Calculated properties

We ran the Bethe-Salpeter equation (on r2SCAN's bands) on PdRe2O8 (P-4) and found that its S_1 exciton binding energy (BSE) is 1.710 eV, its energy separation from S_1 to the first bright excitonic state is 237 meV, its offset above S_1 of the lowest singlet exciton that is not optically dark is 237 meV, its total oscillator strength per unit volume of the lowest-energy bright exciton is 0.14 per nm³, its lowest bright exciton oscillator strength for optimally polarised light is 0.2 per nm³ and its ΔE_ST is 410.8 meV.
We ran the Bethe-Salpeter equation (on r2SCAN's bands) on KAuS (Pnma, No. 62) and found that its S_1 exciton binding energy (BSE) is 0.639 eV, its energy separation from S_1 to the first bright excitonic state is 67 meV, its offset above S_1 of the lowest singlet exciton that is not optically dark is 67 meV, its total oscillator strength per unit volume of the lowest-energy bright exciton is 3.76 per nm³, its lowest bright exciton oscillator strength for optimally polarised light is 11.3 per nm³ and its ΔE_ST is 72.8 meV.
We ran the Bethe-Salpeter equation (on r2SCAN's bands) on hexagonal neodymium hydroxide and found that its S_1 exciton binding energy (BSE) is 0.667 eV, its energy separation from S_1 to the first bright excitonic state is 0.000 meV, its offset above S_1 of the lowest singlet exciton that is not optically dark is 0.000 meV, its total oscillator strength per unit volume of the lowest-energy bright exciton is 1.24 per nm³ and its lowest bright exciton oscillator strength for optimally polarised light is 3.7 per nm³.
We ran the Bethe-Salpeter equation (on r2SCAN's bands) on B3ON2F (Pmmn) and found that its S_1 exciton binding energy (BSE) is 1.540 eV, its energy separation from S_1 to the first bright excitonic state is 37 meV, its offset above S_1 of the lowest singlet exciton that is not optically dark is 37 meV, its total oscillator strength per unit volume of the lowest-energy bright exciton is 10.41 per nm³, its lowest bright exciton oscillator strength for optimally polarised light is 31.2 per nm³ and its ΔE_ST is 156.9 meV.